DFT results

* Hf2PtSe3Te3, neutral V_Hf (next to 3 Se and 3 Te) in a sheet, 27-atom cell: vdW-DF3-opt2 (remark: doubtful) workfunction 5.6 eV